We ran r2SCAN+rVV10 with HSE06 band edges on P63/mmc Er(0001) on P63mc AlN(0001)B, fit 2 (remark: this method failed a lab check: a barrier's change between two metals on one substrate; 4f levels left out) and found that its Schottky barrier to the conduction band is 1.93 eV and its Schottky barrier to the valence band is 3.71 eV.
We ran r2SCAN+rVV10 with HSE06 band edges on monolayer SnSe2 on TaN(110) (remark: the sheet didn't stay whole; this method failed a lab check: a barrier's change between two contacts, against spectra) and found that its Schottky barrier to the conduction band is 0.0630 eV and its Schottky barrier to the valence band is 1.37 eV.
We ran r2SCAN+rVV10 with HSE06 band edges on 1L MoSe2 on a Cu3Au(111) electrode (remark: this method failed a lab check: a barrier's change between two contacts, against spectra) and found that its Schottky barrier to the conduction band is 0.614 eV and its Schottky barrier to the valence band is 1.19 eV.
When NiGe(001) (Pnma) deposited on BiOF(001) (P4/nmm) is calculated with r2SCAN+rVV10 with HSE06 band edges (remark: this method failed a lab check: a barrier's change between two metals on one substrate), the Schottky barrier to the conduction band is 0.707 eV and the Schottky barrier to the valence band is 3.50 eV.